compound  space group  system  theory  remark  result
barium tetragermanate  P321  at 600 K  r2SCAN  -  κ-weighted median phonon group velocity for transport along the most conductive direction 1.7 km s⁻¹; median phonon scattering time for heat-carrying modes in the direction of best heat conduction 2.9 ps
MgK6O4  P63mc  electrons in the conduction band  HSE06+SOC  -  thermoelectric power (TEP) at 300 K with doping of 1e+18 per cubic centimetre -418 uV/K; thermoelectric power (TEP) at 300 K with doping of 1e+19 per cubic centimetre -226 uV/K; thermoelectric power (TEP) at 300 K with doping of 1e+20 per cubic centimetre -77 uV/K; thermoelectric power (TEP) at 300 K with doping of 1e+21 per cubic centimetre -16 uV/K
LaSeCl  Pnma  -  r2SCAN+rVV10 and r2SCAN  -  effective LO phonon energy ħω_LO 26 meV
cementite-type Pd3Si  -  -  r2SCAN  -  one-dimensional rms displacement of Pd atoms at 0 K 0.037 Å; one-dimensional rms displacement of Si atoms at 0 K 0.048 Å
strontium metatantalate  P-31m  -  r2SCAN  has imaginary modes  most imaginary phonon frequency -17 cm⁻¹; ω_max 768 cm⁻¹
MnZnAsO6  P-31c  -  r2SCAN+U  may be too low, without LO-TO splitting  ω_max 706 cm⁻¹
AlZnPSe  R3m  -  r2SCAN  -  effective LO phonon energy ħω_LO 42 meV
NiHoSi2  Cmcm  -  r2SCAN  -  a-axis resistivity at 300 K 16 μΩ·cm; 300 K resistivity in the b direction 30 μΩ·cm; electrical resistivity along the c axis at 300 K 14 μΩ·cm